Relaxed structures from a DFT study of S on Pt's site at the 1/2⟨110⟩ 60° dislocation in Pt (Fm-3m)

They can include metastable forms and reference structures, such as a clean host or a free molecule. Learned potentials proposed many of the starting structures, and made any amorphous part.

The defect in the dipole's cell (Pt629S), relaxed in PBEsol with the first 426 atoms held:
630
Lattice="42.2779 0 -0.6929 1.1936 27.1104 0.6847 0 0 8.3149" pbc="T T T"
Pt 24.826 0.915 -0.37
Pt 19.886 1.14 -0.294
Pt 26.504 3.087 -0.287
Pt 14.929 1.365 -0.198
Pt 28.166 5.28 -0.194
Pt 23.306 5.441 -0.23
Pt 25.012 7.633 -0.173
Pt 39.349 7.726 -0.17
Pt 31.406 2.979 -0.138
Pt 41.211 3.319 -0.053
Pt 33.006 5.25 -0.098
Pt 37.839 5.403 -0.083
Pt 29.799 7.508 -0.136
Pt 34.577 7.553 -0.115
Pt 26.667 9.852 -0.117
Pt 36.293 3.096 -0.031
Pt 23.578 12.271 -0.046
Pt 25.168 14.496 0.01
Pt 20.491 14.74 0.061
Pt 22.11 16.962 0.119
Pt 6.497 8.136 0.16
Pt 23.827 19.183 0.162
Pt 19.104 19.406 0.208
Pt 20.867 21.591 0.25
Pt 3.283 10.302 0.276
Pt 22.611 23.738 0.27
Pt 24.325 25.874 0.278
Pt 1.832 7.935 0.397
Pt 19.376 26.111 0.375
Pt 3.902 3.552 0.641
Pt 0.425 5.613 0.55
Pt 2.385 1.282 0.67
Pt 5.384 5.79 0.67
Pt 7.409 1.505 0.841
Pt 27.291 0.828 1.023
Pt 22.359 1.022 1.047
Pt 17.409 1.259 1.143
Pt 24.053 3.176 1.091
Pt 12.444 1.446 1.191
Pt 28.954 3.017 1.151
Pt 19.124 3.394 1.151
Pt 9.064 3.68 1.159
Pt 30.59 5.237 1.244
Pt 25.738 5.352 1.16
Pt 20.866 5.542 1.173
Pt 15.929 5.752 1.247
Pt 27.405 7.556 1.227
Pt 22.625 7.728 1.214
Pt 41.734 7.829 1.162
Pt 14.135 3.605 1.255
Pt 35.419 5.313 1.308
Pt 40.266 5.507 1.277
Pt 10.762 5.854 1.346
Pt 32.19 7.507 1.269
Pt 36.963 7.631 1.253
Pt 17.899 7.949 1.26
Pt 13.284 8.148 1.343
Pt 29.034 9.793 1.27
Pt 24.306 9.941 1.27
Pt 19.616 10.17 1.302
Pt 25.925 12.167 1.324
Pt 42.171 1.156 1.377
Pt 38.747 3.204 1.353
Pt 8.763 8.133 1.436
Pt 14.958 10.408 1.369
Pt 21.236 12.392 1.36
Pt 16.558 12.638 1.411
Pt 22.828 14.614 1.423
Pt 2.049 26.11 1.411
Pt 7.009 26.345 1.436
Pt 10.299 10.499 1.458
Pt 11.866 12.784 1.473
Pt 18.149 14.861 1.467
Pt 13.451 15.044 1.499
Pt 8.742 15.061 1.545
Pt 24.44 16.837 1.476
Pt 19.773 17.083 1.526
Pt 15.062 17.283 1.539
Pt 10.327 17.362 1.539
Pt 7.154 19.589 1.536
Pt 8.726 21.892 1.52
Pt 5.439 24.047 1.453
Pt 5.625 10.413 1.583
Pt 7.17 12.741 1.56
Pt 4.032 14.919 1.631
Pt 5.595 17.263 1.58
Pt 21.477 19.298 1.577
Pt 16.719 19.502 1.596
Pt 11.931 19.631 1.558
Pt 23.322 21.483 1.603
Pt 13.566 21.857 1.617
Pt 25.098 23.625 1.606
Pt 10.327 24.161 1.561
Pt 4.186 8.041 1.68
Pt 0.937 10.184 1.742
Pt 2.468 12.557 1.679
Pt 18.426 21.693 1.653
Pt 20.14 23.853 1.695
Pt 15.229 24.049 1.711
Pt 21.849 25.993 1.715
Pt 11.971 26.372 1.709
Pt 16.908 26.219 1.792
Pt 2.878 5.714 1.933
Pt 1.406 3.435 2.005
Pt 4.893 1.414 2.082
Pt 6.46 3.672 2.175
Pt 24.826 0.915 2.402
Pt 19.886 1.14 2.478
Pt 9.943 1.492 2.474
Pt 26.504 3.087 2.484
Pt 21.594 3.28 2.498
Pt 23.306 5.441 2.541
Pt 14.929 1.365 2.573
Pt 31.406 2.979 2.634
Pt 16.637 3.508 2.587
Pt 28.166 5.28 2.577
Pt 18.411 5.65 2.59
Pt 8.079 5.824 2.644
Pt 29.799 7.508 2.636
Pt 25.012 7.633 2.599
Pt 39.349 7.726 2.602
Pt 20.252 7.835 2.617
Pt 36.293 3.096 2.741
Pt 41.211 3.319 2.719
Pt 11.615 3.668 2.662
Pt 33.006 5.25 2.674
Pt 37.839 5.403 2.688
Pt 13.394 5.828 2.683
Pt 34.577 7.553 2.657
Pt 15.576 8.061 2.684
Pt 26.667 9.852 2.654
Pt 21.955 10.049 2.667
Pt 17.285 10.295 2.717
Pt 23.578 12.271 2.726
Pt 11.017 8.177 2.773
Pt 12.629 10.482 2.798
Pt 18.898 12.518 2.77
Pt 14.214 12.732 2.826
Pt 25.168 14.496 2.782
Pt 20.491 14.74 2.833
Pt 4.534 26.236 2.789
Pt 6.497 8.136 2.932
Pt 7.97 10.47 2.898
Pt 9.519 12.784 2.899
Pt 15.803 14.967 2.87
Pt 11.096 15.078 2.904
Pt 22.11 16.962 2.891
Pt 17.423 17.193 2.923
Pt 7.96 17.331 2.938
Pt 12.695 17.344 2.923
Pt 23.827 19.183 2.934
Pt 4.767 19.512 2.939
Pt 9.541 19.634 2.925
Pt 6.312 21.83 2.886
Pt 11.142 21.902 2.95
Pt 7.883 24.131 2.87
Pt 9.486 26.403 2.935
Pt 3.283 10.302 3.048
Pt 4.817 12.664 3.001
Pt 6.387 15.004 2.968
Pt 19.104 19.406 2.98
Pt 14.325 19.58 2.967
Pt 20.867 21.591 3.021
Pt 15.994 21.783 3.035
Pt 22.611 23.738 3.042
Pt 12.779 24.121 3.044
Pt 24.325 25.874 3.05
Pt 17.681 23.958 3.103
Pt 19.376 26.111 3.147
Pt 1.832 7.935 3.169
Pt 14.443 26.308 3.173
Pt 0.425 5.613 3.322
Pt 2.385 1.282 3.441
Pt 3.902 3.552 3.412
Pt 5.385 5.79 3.442
Pt 7.409 1.505 3.613
Pt 27.291 0.828 3.794
Pt 22.359 1.022 3.818
Pt 17.409 1.259 3.915
Pt 28.954 3.017 3.923
Pt 24.053 3.176 3.863
Pt 19.124 3.394 3.923
Pt 9.064 3.68 3.931
Pt 25.738 5.352 3.931
Pt 20.866 5.543 3.944
Pt 41.734 7.829 3.933
Pt 12.444 1.446 3.963
Pt 14.135 3.605 4.027
Pt 30.59 5.237 4.016
Pt 40.266 5.507 4.048
Pt 15.929 5.752 4.018
Pt 32.19 7.507 4.04
Pt 27.405 7.556 3.998
Pt 36.963 7.631 4.025
Pt 22.625 7.728 3.986
Pt 17.9 7.949 4.032
Pt 29.034 9.793 4.042
Pt 24.306 9.941 4.042
Pt 42.171 1.156 4.149
Pt 38.747 3.204 4.125
Pt 35.419 5.313 4.079
Pt 10.763 5.854 4.118
Pt 13.284 8.148 4.114
Pt 19.616 10.17 4.074
Pt 14.958 10.408 4.14
Pt 25.925 12.167 4.095
Pt 21.236 12.392 4.132
Pt 8.763 8.133 4.208
Pt 10.299 10.499 4.23
Pt 16.558 12.638 4.183
Pt 11.866 12.784 4.245
Pt 22.828 14.614 4.195
Pt 18.149 14.861 4.239
Pt 24.44 16.837 4.247
Pt 5.439 24.047 4.225
Pt 2.049 26.11 4.182
Pt 7.009 26.345 4.208
Pt 7.17 12.741 4.331
Pt 13.451 15.044 4.271
Pt 8.742 15.061 4.316
Pt 19.773 17.083 4.298
Pt 15.062 17.283 4.311
Pt 10.327 17.362 4.311
Pt 21.477 19.298 4.349
Pt 7.153 19.589 4.308
Pt 11.931 19.631 4.33
Pt 8.726 21.892 4.292
Pt 10.327 24.161 4.332
Pt 5.625 10.413 4.355
Pt 2.468 12.557 4.45
Pt 4.032 14.919 4.403
Pt 5.595 17.263 4.352
Pt 16.719 19.502 4.367
Pt 23.322 21.483 4.375
Pt 18.426 21.693 4.425
Pt 13.566 21.857 4.389
Pt 25.097 23.625 4.377
Pt 4.186 8.041 4.452
Pt 0.937 10.184 4.514
Pt 20.14 23.853 4.467
Pt 15.229 24.049 4.482
Pt 21.849 25.992 4.487
Pt 11.971 26.372 4.48
Pt 16.908 26.219 4.564
Pt 2.878 5.714 4.705
Pt 1.406 3.435 4.777
Pt 4.894 1.414 4.854
Pt 6.46 3.672 4.947
Pt 24.826 0.915 5.174
Pt 19.886 1.14 5.25
Pt 9.943 1.492 5.246
Pt 14.929 1.365 5.345
Pt 26.504 3.087 5.256
Pt 21.594 3.28 5.27
Pt 28.166 5.28 5.349
Pt 23.306 5.441 5.313
Pt 31.406 2.979 5.406
Pt 16.638 3.508 5.359
Pt 11.615 3.668 5.433
Pt 33.006 5.25 5.445
Pt 18.412 5.65 5.362
Pt 8.079 5.824 5.416
Pt 29.799 7.508 5.408
Pt 25.012 7.633 5.37
Pt 34.577 7.553 5.428
Pt 39.349 7.726 5.373
Pt 20.252 7.835 5.389
Pt 26.667 9.852 5.426
Pt 21.955 10.049 5.439
Pt 36.293 3.096 5.513
Pt 41.211 3.319 5.491
Pt 37.839 5.403 5.46
Pt 13.394 5.828 5.455
Pt 15.576 8.061 5.456
Pt 11.017 8.177 5.545
Pt 17.285 10.295 5.489
Pt 23.578 12.271 5.498
Pt 18.898 12.518 5.542
Pt 12.629 10.482 5.569
Pt 14.214 12.732 5.597
Pt 25.168 14.495 5.554
Pt 20.491 14.74 5.604
Pt 15.803 14.967 5.641
Pt 7.883 24.131 5.642
Pt 4.534 26.236 5.56
Pt 6.497 8.136 5.703
Pt 7.97 10.47 5.67
Pt 9.519 12.784 5.67
Pt 6.387 15.004 5.739
Pt 11.096 15.078 5.675
Pt 22.11 16.962 5.663
Pt 17.423 17.193 5.695
Pt 7.96 17.331 5.71
Pt 12.695 17.344 5.695
Pt 23.827 19.183 5.705
Pt 4.767 19.512 5.711
Pt 9.541 19.634 5.697
Pt 14.325 19.58 5.739
Pt 6.312 21.83 5.658
Pt 11.142 21.902 5.722
Pt 9.486 26.403 5.706
Pt 3.283 10.302 5.819
Pt 4.817 12.664 5.772
Pt 19.104 19.406 5.751
Pt 20.867 21.591 5.793
Pt 15.994 21.783 5.807
Pt 22.61 23.738 5.813
Pt 12.779 24.121 5.815
Pt 24.325 25.874 5.822
Pt 1.832 7.935 5.94
Pt 17.68 23.958 5.875
Pt 19.376 26.111 5.919
Pt 14.443 26.308 5.944
Pt 0.425 5.613 6.093
Pt 2.385 1.282 6.213
Pt 3.902 3.552 6.184
Pt 5.385 5.79 6.213
Pt 7.409 1.505 6.384
Pt 27.291 0.828 6.566
Pt 22.359 1.022 6.59
Pt 24.053 3.176 6.634
Pt 17.409 1.259 6.687
Pt 12.444 1.446 6.735
Pt 28.954 3.017 6.695
Pt 19.124 3.394 6.695
Pt 9.064 3.68 6.702
Pt 25.738 5.352 6.703
Pt 20.866 5.543 6.716
Pt 41.734 7.829 6.705
Pt 14.135 3.605 6.798
Pt 30.59 5.237 6.788
Pt 40.266 5.507 6.82
Pt 15.929 5.752 6.79
Pt 32.19 7.507 6.812
Pt 27.405 7.556 6.77
Pt 36.963 7.631 6.797
Pt 22.625 7.728 6.758
Pt 17.9 7.949 6.803
Pt 29.034 9.793 6.814
Pt 24.306 9.941 6.814
Pt 19.616 10.17 6.846
Pt 42.171 1.156 6.921
Pt 38.747 3.204 6.897
Pt 35.419 5.313 6.851
Pt 10.762 5.854 6.889
Pt 13.284 8.148 6.886
Pt 14.958 10.408 6.912
Pt 25.925 12.167 6.867
Pt 21.236 12.392 6.904
Pt 8.763 8.133 6.98
Pt 10.299 10.499 7.002
Pt 16.558 12.638 6.954
Pt 11.866 12.784 7.017
Pt 22.828 14.614 6.966
Pt 18.149 14.861 7.011
Pt 13.451 15.044 7.042
Pt 24.44 16.837 7.019
Pt 5.439 24.047 6.996
Pt 2.049 26.11 6.954
Pt 7.009 26.345 6.979
Pt 5.625 10.413 7.126
Pt 7.17 12.741 7.103
Pt 8.742 15.061 7.088
Pt 19.773 17.083 7.07
Pt 5.595 17.263 7.123
Pt 15.062 17.283 7.083
Pt 10.327 17.362 7.083
Pt 21.477 19.298 7.12
Pt 16.719 19.502 7.139
Pt 7.153 19.589 7.08
Pt 11.931 19.631 7.101
Pt 23.322 21.483 7.147
Pt 8.726 21.892 7.063
Pt 25.097 23.625 7.149
Pt 10.327 24.161 7.104
Pt 4.186 8.041 7.224
Pt 2.468 12.557 7.222
Pt 4.032 14.919 7.174
Pt 18.426 21.693 7.196
Pt 13.566 21.857 7.16
Pt 20.14 23.853 7.239
Pt 0.937 10.184 7.286
Pt 15.229 24.049 7.254
Pt 21.849 25.992 7.259
Pt 16.908 26.219 7.336
Pt 11.971 26.372 7.252
Pt 1.406 3.435 7.549
Pt 2.878 5.714 7.477
Pt 4.893 1.414 7.625
Pt 6.46 3.672 7.718
Pt 9.943 1.492 8.018
Pt 21.594 3.28 8.042
Pt 16.637 3.508 8.131
Pt 18.411 5.65 8.134
Pt 11.615 3.668 8.205
Pt 8.079 5.824 8.187
Pt 13.393 5.828 8.227
Pt 20.252 7.835 8.16
Pt 15.576 8.061 8.227
Pt 21.955 10.049 8.211
Pt 11.017 8.177 8.317
Pt 17.285 10.295 8.261
Pt 12.629 10.482 8.341
Pt 18.898 12.518 8.314
Pt 4.533 26.236 8.332
Pt 7.97 10.47 8.442
Pt 14.214 12.732 8.369
Pt 9.519 12.784 8.442
Pt 15.803 14.967 8.413
Pt 11.096 15.078 8.447
Pt 6.312 21.83 8.429
Pt 7.883 24.131 8.414
Pt 4.817 12.664 8.544
Pt 6.387 15.004 8.511
Pt 17.423 17.193 8.467
Pt 7.96 17.331 8.482
Pt 12.695 17.344 8.467
Pt 4.767 19.512 8.483
Pt 9.541 19.634 8.468
Pt 14.325 19.58 8.511
Pt 11.142 21.902 8.493
Pt 9.485 26.403 8.478
Pt 15.994 21.783 8.578
Pt 17.68 23.958 8.647
Pt 12.779 24.121 8.587
Pt 14.443 26.308 8.716
Pt 29.76 0.773 -0.288
Pt 40.861 10.074 -0.264
Pt 42.399 12.443 -0.334
Pt 39.261 14.583 -0.256
Pt 36.136 9.875 -0.155
Pt 37.701 12.217 -0.206
Pt 31.402 9.773 -0.114
Pt 28.275 12.093 -0.074
Pt 32.987 12.07 -0.113
Pt 34.555 14.391 -0.119
Pt 36.087 16.711 -0.148
Pt 34.726 0.795 -0.028
Pt 39.681 1.03 0.006
Pt 29.856 14.35 -0.039
Pt 31.427 16.631 -0.012
Pt 32.979 18.981 0.028
Pt 26.769 16.73 0.062
Pt 28.461 18.985 0.091
Pt 30.887 21.276 0.122
Pt 25.8 21.378 0.181
Pt 27.595 23.532 0.184
Pt 29.286 25.696 0.245
Pt 32.637 23.476 0.281
Pt 34.316 25.645 0.566
Pt 36.301 21.341 0.714
Pt 37.801 23.577 0.74
Pt 39.334 25.854 0.731
Pt 41.292 21.534 0.828
Pt 42.79 23.826 0.763
Pt 39.869 19.214 0.947
Pt 40.051 12.328 1.12
Pt 41.609 14.703 1.057
Pt 38.443 16.836 1.117
Pt 38.501 9.965 1.182
Pt 35.343 12.128 1.235
Pt 36.917 14.446 1.212
Pt 35.228 18.978 1.21
Pt 32.25 0.745 1.25
Pt 33.851 3.012 1.32
Pt 33.77 9.808 1.259
Pt 30.631 12.058 1.296
Pt 32.206 14.351 1.311
Pt 33.758 16.662 1.318
Pt 37.202 0.907 1.394
Pt 27.512 14.406 1.374
Pt 29.097 16.656 1.414
Pt 30.702 18.954 1.469
Pt 26.171 19.072 1.523
Pt 28.34 21.304 1.53
Pt 33.633 21.301 1.541
Pt 3.89 21.743 1.498
Pt 2.382 19.422 1.568
Pt 30.114 23.48 1.565
Pt 26.803 25.772 1.629
Pt 0.872 17.073 1.665
Pt 31.788 25.662 1.723
Pt 35.257 23.471 1.989
Pt 36.838 25.728 2.085
Pt 41.838 25.988 2.112
Pt 38.85 21.441 2.204
Pt 40.323 23.712 2.157
Pt 42.277 19.321 2.287
Pt 42.399 12.444 2.438
Pt 40.795 16.966 2.418
Pt 37.562 19.108 2.409
Pt 29.761 0.775 2.482
Pt 40.861 10.074 2.508
Pt 39.264 14.584 2.515
Pt 36.135 9.873 2.618
Pt 37.701 12.208 2.571
Pt 36.112 16.708 2.609
Pt 34.729 0.799 2.744
Pt 31.403 9.777 2.656
Pt 28.276 12.093 2.697
Pt 32.987 12.078 2.658
Pt 29.859 14.353 2.732
Pt 34.556 14.395 2.653
Pt 32.978 18.986 2.746
Pt 39.687 1.034 2.779
Pt 31.426 16.638 2.764
Pt 26.771 16.73 2.835
Pt 2.987 23.942 2.834
Pt 28.478 18.992 2.894
Pt 30.965 21.283 2.89
Pt 1.465 21.643 2.892
Pt 3.231 17.175 3.001
Pt 25.811 21.38 2.951
Pt 27.6 23.535 2.954
Pt 32.669 23.474 3.033
Pt 29.287 25.7 3.015
Pt 1.68 14.816 3.072
Pt 34.326 25.65 3.333
Pt 36.347 21.377 3.483
Pt 37.827 23.6 3.516
Pt 42.802 23.83 3.537
Pt 39.347 25.864 3.504
Pt 41.318 21.54 3.6
Pt 39.919 19.217 3.726
Pt 41.608 14.707 3.828
Pt 40.052 12.329 3.891
Pt 38.453 16.831 3.891
Pt 35.262 19.018 3.912
Pt 32.251 0.745 4.022
Pt 33.771 9.809 4.03
Pt 38.501 9.968 3.956
Pt 35.345 12.136 4.007
Pt 36.91 14.479 3.979
Pt 33.851 3.012 4.092
Pt 30.63 12.057 4.067
Pt 27.511 14.405 4.144
Pt 32.206 14.351 4.083
Pt 33.754 16.678 4.101
Pt 37.2 0.905 4.168
Pt 29.106 16.658 4.19
Pt 30.804 18.963 4.256
Pt 26.166 19.07 4.288
Pt 2.378 19.421 4.341
Pt 28.333 21.313 4.302
Pt 33.572 21.303 4.312
Pt 3.893 21.742 4.27
Pt 30.116 23.486 4.326
Pt 0.869 17.074 4.437
Pt 26.802 25.773 4.4
Pt 31.788 25.668 4.488
Pt 35.235 23.472 4.757
Pt 40.312 23.712 4.933
Pt 36.835 25.722 4.862
Pt 41.832 25.985 4.887
Pt 38.858 21.451 4.973
Pt 42.278 19.322 5.071
Pt 42.4 12.444 5.209
Pt 40.791 16.964 5.197
Pt 37.621 19.113 5.169
Pt 29.761 0.773 5.255
Pt 40.861 10.074 5.28
Pt 37.699 12.226 5.34
Pt 39.261 14.587 5.288
Pt 31.403 9.774 5.427
Pt 36.136 9.878 5.388
Pt 32.988 12.072 5.427
Pt 34.553 14.398 5.423
Pt 36.08 16.745 5.422
Pt 34.724 0.794 5.517
Pt 28.274 12.091 5.468
Pt 29.854 14.347 5.501
Pt 31.439 16.629 5.535
Pt 39.681 1.03 5.551
Pt 26.773 16.729 5.605
Pt 28.474 18.987 5.641
Pt 2.985 23.941 5.608
Pt 33.143 18.997 5.672
Pt 30.882 21.284 5.659
Pt 25.796 21.378 5.721
Pt 1.466 21.643 5.669
Pt 27.593 23.534 5.725
Pt 1.679 14.817 5.843
Pt 3.229 17.176 5.773
Pt 32.639 23.482 5.795
Pt 29.286 25.698 5.786
Pt 34.313 25.643 6.106
S 35.534 19.112 6.216
Pt 36.163 21.308 6.268
Pt 37.752 23.538 6.29
Pt 42.786 23.825 6.309
Pt 39.324 25.848 6.277
Pt 41.291 21.534 6.377
Pt 39.898 19.211 6.521
Pt 41.608 14.705 6.599
Pt 38.501 9.969 6.726
Pt 40.052 12.33 6.661
Pt 36.909 14.476 6.749
Pt 38.439 16.843 6.679
Pt 32.248 0.743 6.794
Pt 33.77 9.806 6.802
Pt 30.628 12.05 6.839
Pt 35.343 12.133 6.778
Pt 37.195 0.9 6.937
Pt 33.85 3.011 6.863
Pt 32.194 14.324 6.853
Pt 27.511 14.405 6.917
Pt 33.751 16.641 6.881
Pt 29.103 16.654 6.956
Pt 30.754 18.95 6.985
Pt 3.89 21.742 7.043
Pt 26.159 19.07 7.059
Pt 2.379 19.421 7.115
Pt 28.302 21.305 7.071
Pt 33.413 21.316 7.111
Pt 30.103 23.481 7.103
Pt 0.869 17.074 7.209
Pt 26.802 25.771 7.172
Pt 31.781 25.661 7.265
Pt 35.197 23.46 7.54
Pt 36.821 25.71 7.627
Pt 38.802 21.408 7.745
Pt 40.287 23.696 7.698
Pt 41.823 25.981 7.656
Pt 42.266 19.319 7.845
Pt 40.793 16.96 7.969
Pt 37.411 19.089 7.951
Pt 1.454 21.64 8.438
Pt 2.98 23.94 8.378
Pt 3.23 17.174 8.544
Pt 1.679 14.816 8.614
